Simulation summary

Sb3Se4 (No. 166), -1.2% uniaxial strain along [11-20] by rev-vdW-DF2 → DOS near EF (about ±0.2 eV) 0.446 states/eV per atom, strain energy -0.079 meV per atom, axial stress under uniaxial loading (tensile positive) 0.070 GPa
PbZrSi2O7 (No. 5), on the lattice of CaZrSi2O7 by r2SCAN → effective mass of electrons 1.05 m_0
CaIr2Al7 (I4/mmm) by PET-OMat-S (machine-learned potential) → Voigt–Reuss–Hill shear modulus 42.72 GPa, modulus of elasticity (Hill average) 109.7 GPa, elastic modulus C11 155.3 GPa, elastic modulus C12 44.09 GPa, elastic modulus C13 60.56 GPa, elastic modulus C33 123.4 GPa
TlAgCdS2 (No. 13) by OFR2 → hole eff. mass (directional harmonic avg.) 0.943 m_0
CdSb2 (No. 164) by r2SCAN+D4 → DOS near EF (about ±0.2 eV) 0.399 states/eV per atom, ⟨vF⟩ 8.670 10⁵ m/s
SnV2S5Te (No. 156), +1% biaxial strain in the (0001) plane by r2SCAN+D3(BJ) → magnetic moment per atom 0.22 Bohr magnetons per atom
YCoGa5 (No. 123) by r2SCAN → DOS near EF (about ±0.2 eV) 0.252 states/eV per atom
rhombohedral Bi2Se3, +1.5% uniaxial strain along [1-100] by r2SCAN+D3(BJ) → calculated electronic band gap 0.57 eV; vs observed: unstrained Bi2Se3 (tetradymite, R-3m): band gap = 0.27 eV (298 K)
BeCdSiO4 (No. 82) by evGW0@r2SCAN → calculated Eg (direct) 6.326 eV
UNi5 (No. 216), +4.5% biaxial strain in the (111) plane by PET-OMat-S (machine-learned potential) → cell volume per atom 13.5 A^3/atom
C10H16N2O2 (No. 2), at 0.5 GPa by rVV10 (remark: doubtful: the cell isn't fully relaxed; without LO-TO splitting) → maximum zone-center phonon frequency (no LO-TO splitting) 3325 1/cm
CrCu2ZnN (P4/mmm), -3% biaxial strain in the (001) plane by LDA → strain energy 22.95 meV per atom, average in-plane stress (tensile positive) -12.05 GPa